Crystal & Space group & Functional & Remark & ΔE$_{mix}$ vs. Cmmm Ta$_5$Al and Cmmm Zr$_5$Al [meV atom⁻¹] \\
\hline
orthorhombic Zr$_3$Ta$_2$Al & Cmmm, No. 65 & DFT (LDA) & doubtful: it includes the strain energy of another functional's geometry & 96.67 \\
orthorhombic Zr$_2$Ta$_3$Al & Cmmm, No. 65 & PET-MAD-S 1.6 (machine-learned potential) & doubtful: the cell and its end members may not have kept one structure & 89.86 \\